Calculated properties

Compound, Symmetry, Case, Functional, Remark, Result
ordered Sn0.25Si0.75C, Cm, -, GGA-PBE, -, electronic DOS in a window of about ±0.4 eV centered on the Fermi energy 0.233 states/eV per atom
Hf5C2N3, C2/m, "P substituting for N (site 2 of 2), 1 in 9", r²SCAN, -, electronic DOS in a window of about ±0.4 eV centered on the Fermi energy 0.234 states/eV per atom
AuCuSn2, P3m1, "substitutional Zn impurity at the Cu site (site 3 of 3), on 1 of 9 sublattice sites", GGA-PBEsol, doubtful, electronic DOS in a window of about ±0.4 eV centered on the Fermi energy 0.318 states/eV per atom
S6SeSn2TaTeV, P3m1, -, LDA, -, electronic DOS in a window of about ±0.4 eV centered on the Fermi energy 0.416 states/eV per atom; near-E_F spin polarization 33.78 %; max. atomic spin moment m_s 1.125 Bohr magnetons
AgAl2Co, P4/mmm, -, PW91, -, electronic DOS in a window of about ±0.4 eV centered on the Fermi energy 0.351 states/eV per atom; near-E_F spin polarization 4.31 %; max. atomic spin moment m_s 0.555 Bohr magnetons
B3CoNi2, C2/m, -, LDA, -, electronic DOS in a window of about ±0.4 eV centered on the Fermi energy 0.391 states/eV per atom
Mo3ReS7Te, P3m1, "neutral S-site vacancy (site 6 of 7), supercell of 36 atoms", r2SCAN+D3(BJ), -, electronic DOS in a window of about ±0.4 eV centered on the Fermi energy 0.243 states/eV per atom
AsGaInN, Pmm2, with -2% equibiaxial strain parallel to (100) in the ordered crystal's frame, GGA-PBEsol, -, electronic DOS in a window of about ±0.4 eV centered on the Fermi energy 0.174 states/eV per atom
MoSi2-type AlCr2, -, "substitutional Si impurity at the Al site, on 1 of 9 sublattice sites", GGA-PBE, -, electronic DOS in a window of about ±0.4 eV centered on the Fermi energy 0.791 states/eV per atom
Al3Ru2, I4/mmm, "substitutional Hg impurity at the Al site (next to 6 Al and 8 Ru), on 1 of 15 sublattice sites", SCAN, -, electronic DOS in a window of about ±0.4 eV centered on the Fermi energy 0.276 states/eV per atom
ordered Mo0.5W0.5MnCo2P2, Pm, -, r²SCAN, -, electronic DOS in a window of about ±0.4 eV centered on the Fermi energy 0.475 states/eV per atom; near-E_F spin polarization -2.38 %; max. atomic spin moment m_s 3.238 Bohr magnetons
Al2NbRu4Ti, R-3m, -, r2SCAN+D3(BJ), doubtful, electronic DOS in a window of about ±0.4 eV centered on the Fermi energy 0.448 states/eV per atom
bcc tantalum, -, -, optB88-vdW, -, electronic DOS in a window of about ±0.4 eV centered on the Fermi energy 1.326 states/eV per atom
Ir3O8Ru, Cmmm, "substitutional In impurity at the Ir site (site 1 of 2), on 1 of 6 sublattice sites", r²SCAN, -, electronic DOS in a window of about ±0.4 eV centered on the Fermi energy 0.474 states/eV per atom
PtLiAgH2, C2/c, -, SCAN, -, electronic DOS in a window of about ±0.4 eV centered on the Fermi energy 0.094 states/eV per atom
fcc titanium, -, "substitutional Mn dopant, on 1 of 27 sublattice sites", GGA-PBEsol, -, electronic DOS in a window of about ±0.4 eV centered on the Fermi energy 1.624 states/eV per atom; near-E_F spin polarization -0.62 %; net spin magnetic moment per cell 2.637 Bohr magnetons; max. atomic spin moment m_s 2.855 Bohr magnetons